Crystal, Case, Theory, Remark, Result
bare amorphous InGaZnO4, "C atom (bonded to 3 H and In; C-In 2.16 Å) of intact adsorbed (3-dimethylaminopropyl)dimethylindium, coverage 0.86 per nm²", r2SCAN on r2SCAN+rVV10 geometries, "one small patch, and a learned potential made the glass; partly dissociated, with a bond stretched by over 18%; at best metastable, as a reacted form is lower", "Bader atomic charge q(C) in the electronic ground state -0.40 e; Bader charge on core-ionised C, counting the hole's positive charge -1.22 e; core-hole-induced increase in the adsorbate's Bader electron count (overestimates CT) 0.12"
amorphous Al₂O₃ surface with OH at an areal density of 7.2 nm⁻², "C atom (bonded to H, C and N; 2.2 Å above the adsorbate-free surface's top heavy atom) of intact adsorbed imidazole, coverage 0.90 × 10¹⁴ cm⁻²", r2SCAN on r2SCAN+rVV10 geometries, "one small patch, and a learned potential made the glass; the surface is metastable, as it has a lower form", "Bader atomic charge q(C) in the electronic ground state 0.36 e; Bader charge on core-ionised C, counting the hole's positive charge -0.76 e; core-hole-induced increase in the adsorbate's Bader electron count (overestimates CT) 0.08"
amorphous SiO₂ surface with OH at an areal density of 4.1 nm⁻², "C atom (in a molecule with no bond to the surface; bonded to 2 C and Si) of intact adsorbed SiPh(OMe)3, coverage 0.69 × 10¹⁴ cm⁻²", r2SCAN on r2SCAN+rVV10 geometries, "one small patch, and a learned potential made the glass; the surface is metastable, as it has a lower form", "Bader atomic charge q(C) in the electronic ground state -0.68 e; Bader charge on core-ionised C, counting the hole's positive charge -1.52 e; core-hole-induced increase in the adsorbate's Bader electron count (overestimates CT) 0.06"
(2×1)-reconstructed Si(100) surface with each dimer atom capped by one H, "C atom (in C10H24MoN3; bonded to N and 3 C; one of 2 alike) of the adsorbed product of the step Si-H* + Mo(NtBu)2(NMe2)2 → Si-Mo(NtBu)2(NMe2)* + HNMe2, coverage 0.85 × 10¹⁴ cm⁻²", r2SCAN on r2SCAN+rVV10 geometries, the product may have lower forms, "Bader atomic charge q(C) in the electronic ground state 0.45 e; Bader charge on core-ionised C, counting the hole's positive charge -0.68 e; core-hole-induced increase in the adsorbate's Bader electron count (overestimates CT) 0.23; range of initial-state C 1s core-level shifts among like atoms (max − min) 0.12 eV"